| crystal | system | theory | remark | result |
|---|---|---|---|---|
| otherwise H-passivated Si(110) surface | reaction SiH2CH3* + H* → SiH2* + CH4(g) (elimination from an adsorbed fragment; the group's CH3 leaves with the other site's H) at two bonded surface atoms (Si-SiH2CH3 and Si-H), slab area 1.25 nm² per cell | HSE06-D3(BJ)//r2SCAN+rVV10 | not checked against measurements | activation energy Ea 2.81 eV |
| hydroxylated α-cristobalite SiO2(101) with 4.9 single silanols per nm² | reaction O-H* + SiMe3(NMe2) → O-SiMe3* + HNMe2 (first ligand exchange), periodic surface cell, 1.63 nm² | ωB97M-V//r2SCAN+rVV10 with a CCSD(T) cluster correction | r2SCAN+rVV10 missed its lab check on barriers | forward reaction barrier from the adsorbed state 0.56 eV; ΔE‡ measured from the infinitely separated reactants -0.42 eV; reverse barrier from the adsorbed products 1.35 eV; energetic span δE, max(Ej − Ei) with state j after state i, desorption included 0.77 eV |